Calculated properties

formula; space group; case; theory; result
gallium mononitride (GaN); -; Ir substituting for Ga (IrGa), charge 0, spin 1, about Cs symmetry, nucleus: Ga with 4 N at 1.94 to 1.97 Å, 3.26 Å from the atom with the most spin; HSE; "quadrupole coupling eQVzz/h of ⁶⁹Ga 6.47 MHz; field-gradient asymmetry η 0.80; net spin on the atom (in its Voronoi cell) 0.004 electrons; net s spin on the atom (in its PAW sphere) 0.002 electrons; net p spin on the atom (in its PAW sphere) 0.003 electrons"
β-Ga2O3; C2/m; In on Ga's site next to a vacancy of Ga, charge -1, spin 1, on the Ga site with 4 O at a mean 1.84 Å and the Ga site with 6 O at a mean 2.00 Å, about Cs symmetry, nucleus: Ga with 6 O at 1.92 to 2.10 Å, 8.52 Å from the atom with the most spin, mean of 2 alike; DD-PBE0 on HSE06 geometries; "quadrupole coupling eQVzz/h of ⁶⁹Ga 12.5 MHz; net spin on the atom (in its Voronoi cell) -0.006 electrons"